DFT results

Compound & Case & Functional & Remark & Harmonic vibrational frequency [1/cm] \\
\hline
amorphous SiO2 surface model (OH coverage = 4.1 nm⁻²) & band of the symmetric C-H stretch of CH3 bonded to C (mixed with the antisymmetric C-H stretch of CH2 bonded to C and N; one mode per cell) at the reacting site after the step (O)2Hf(NEtMe)2* + H2O → (O)2Hf(NEtMe)(OH)* + HNEtMe (earlier: Hf(NEtMe)4 binds at O-H and loses NEtMe as HNEtMe, then the grafted group loses NEtMe as HNEtMe to another O-H), cell area 1.5 nm² & PBEsol & such values missed their lab check in r2SCAN+rVV10; one small patch, and a learned potential made the glass; the product may have lower forms & 2951 \\